DFT results

[r2SCAN] cubic Hf3N4 in I-43d: stiffness matrix element C11 = 405 GPa, stiffness matrix element C12 = 125 GPa, stiffness matrix element C44 = 106 GPa
[r2SCAN] Ti3GeO8 in C222: stiffness matrix element C11 = 321 GPa, stiffness matrix element C12 = 150 GPa, stiffness matrix element C13 = 185 GPa, stiffness matrix element C22 = 233 GPa, stiffness matrix element C23 = 150 GPa, stiffness matrix element C33 = 322 GPa